Compound	System	Method	Remark	Result
gaseous Ru(CO)4(PF3)	name: tetracarbonyl(trifluorophosphine)ruthenium	B2GP-PLYP-D3(BJ)//ωB97X-D3(BJ)	not checked against measurements	vertical ionization energy 8.74 eV; adiabatic ionisation potential (AIP) 7.84 eV; AEA 0.85 eV; vertical photodetachment energy of the anion 2.22 eV
gaseous RhCp(SMe2)	name: (cyclopentadienyl)(dimethyl sulfide)rhodium	B2GP-PLYP-D3(BJ)//ωB97X-D3(BJ)	not checked against measurements; a ground state's spin is unsure	vertical ionization energy 5.95 eV; adiabatic ionisation potential (AIP) 5.64 eV; AEA 0.99 eV
gaseous Zr(NHMe)(OMe)3	name: trimethoxo(methylamido)zirconium	r²SCAN-D4//ωB97X-D3(BJ)	not checked against measurements	vertical ionization energy 7.75 eV; adiabatic ionisation potential (AIP) 7.28 eV
gaseous PH2Ph	name: phenylphosphine	r²SCAN-D4//ωB97X-D3(BJ)	not checked against measurements	vertical ionization energy 8.94 eV; adiabatic ionisation potential (AIP) 8.04 eV
gaseous HfI4	name: hafnium tetraiodide	B2GP-PLYP-D3(BJ)//ωB97X-D3(BJ)	not checked against measurements	vertical ionization energy 9.33 eV; adiabatic ionisation potential (AIP) 9.26 eV; AEA 1.41 eV
gaseous TaCl4	name: tantalum tetrachloride	ωB97M-V//ωB97X-D3(BJ)	not checked against measurements	vertical ionization energy 7.76 eV; adiabatic ionisation potential (AIP) 7.26 eV; vertical electron affinity (VEA) 1.60 eV
gaseous nBu	name: butyl radical	r²SCAN-D4//ωB97X-D3(BJ)	not checked against measurements	vertical ionization energy 8.42 eV; adiabatic ionisation potential (AIP) for forming the rearranged cation 7.10 eV
gaseous TaO2Br	name: bromodioxotantalum	ωB97M-V//ωB97X-D3(BJ)	not checked against measurements	vertical ionization energy 10.75 eV; adiabatic ionisation potential (AIP) 10.43 eV; vertical electron affinity (VEA) 2.63 eV; AEA 2.79 eV; vertical photodetachment energy of the anion 3.00 eV
gaseous SnCl(OH)3	name: chlorotrihydroxotin	r²SCAN-D4//ωB97X-D3(BJ)	not checked against measurements	vertical ionization energy 10.82 eV; adiabatic ionisation potential (AIP) 10.36 eV; vertical electron affinity (VEA) 0.51 eV; AEA 1.74 eV; vertical photodetachment energy of the anion 3.18 eV
gaseous Ru(dmpd)2	name: bis(2,4-dimethylpentadienyl)ruthenium	B2GP-PLYP-D3(BJ)//ωB97X-D3(BJ)	not checked against measurements	vertical ionization energy 7.16 eV; adiabatic ionisation potential (AIP) 6.63 eV
gaseous IrCp(CO)(NH3)	name: ammine(carbonyl)(cyclopentadienyl)iridium	PBE0-D3(BJ)//ωB97X-D3(BJ)	not checked against measurements	vertical ionization energy 6.17 eV; adiabatic ionisation potential (AIP) 6.02 eV; EA_ad (anion is a loosely bound fragment complex) 0.37 eV; E(neutral) − E(anion) at the optimised anion geometry (weakly bound fragments) 1.95 eV
gaseous CF3CHO	name: trifluoroacetaldehyde	ωB97M-V//ωB97X-D3(BJ)	-	vertical ionization energy 11.52 eV; adiabatic ionisation potential (AIP) 11.02 eV; AEA 0.49 eV